Compound; Symmetry; Theory; Result
BiSb2S3; P-3m1; r2SCAN+rVV10; "width of the photon-energy range with indefinite permittivity 0.00 eV; chroma C* 8; CIE 1976 lightness (L*) 74; a* 0.00; b* (yellowness/blueness) -8; solar absorptance of a flat surface 56 %"
A15 Mo3Si; -; DFT-r2SCAN; "width of the photon-energy range with indefinite permittivity 0.00 eV; chroma C* 1; CIE 1976 lightness (L*) 81; a* 0.00; b* (yellowness/blueness) -1; lowest of the three principal plasma energies 5.85 eV"
Sr4Nb25O40; P2/m; DFT-r2SCAN; "width of the photon-energy range with indefinite permittivity 0.00 eV; chroma C* 4; CIE 1976 lightness (L*) 68; a* -2; b* (yellowness/blueness) 3; lowest of the three principal plasma energies 1.43 eV"
Th2SeI2; R-3m, rhombohedral; DFT-r2SCAN; "width of the photon-energy range with indefinite permittivity 0.62 eV; chroma C* 13; CIE 1976 lightness (L*) 64; a* -10; b* (yellowness/blueness) 8; lowest of the three principal plasma energies 0.44 eV"
Fe7Ga; I4/mmm; r2SCAN+rVV10; "width of the photon-energy range with indefinite permittivity 0.00 eV; chroma C* 1; CIE 1976 lightness (L*) 77; a* 1; b* (yellowness/blueness) 1; lowest of the three principal plasma energies 4.43 eV"
ZnNd4Te3; Cmmm, orthorhombic; r2SCAN+rVV10; "width of the photon-energy range with indefinite permittivity 0.00 eV; chroma C* 8; CIE 1976 lightness (L*) 63; a* 5; b* (yellowness/blueness) 5.9; lowest of the three principal plasma energies 2.03 eV"
keithconnite (Pd20Te7); -; DFT-r2SCAN; "width of the photon-energy range with indefinite permittivity 0.00 eV; chroma C* 4; CIE 1976 lightness (L*) 77; a* 1; b* (yellowness/blueness) 4; lowest of the three principal plasma energies 2.37 eV"
chalcopyrite SnCdAs2; -; r2SCAN+rVV10; "width of the photon-energy range with indefinite permittivity 0.00 eV; chroma C* 7; CIE 1976 lightness (L*) 68; a* 4; b* (yellowness/blueness) 5; solar absorptance of a flat surface 62 %"
Zn2Pd6Y3; Im-3m, cubic; DFT-r2SCAN; "width of the photon-energy range with indefinite permittivity 0.00 eV; chroma C* 1; CIE 1976 lightness (L*) 77.5; a* 0.00; b* (yellowness/blueness) 1; lowest of the three principal plasma energies 2.71 eV"
L12 GaFe3; -; DFT-r2SCAN; "width of the photon-energy range with indefinite permittivity 0.00 eV; chroma C* 8; CIE 1976 lightness (L*) 85; a* 2; b* (yellowness/blueness) 8; lowest of the three principal plasma energies 3.69 eV"
InHfCu2; Fm-3m, cubic; DFT-r2SCAN; "width of the photon-energy range with indefinite permittivity 0.00 eV; chroma C* 9; CIE 1976 lightness (L*) 74; a* 7; b* (yellowness/blueness) 6; lowest of the three principal plasma energies 5.59 eV"
Nb2Ti3B6; Cmmm, orthorhombic; DFT-r2SCAN; "width of the photon-energy range with indefinite permittivity 0.00 eV; chroma C* 1; CIE 1976 lightness (L*) 74.9; a* -1; b* (yellowness/blueness) 1; lowest of the three principal plasma energies 3.07 eV"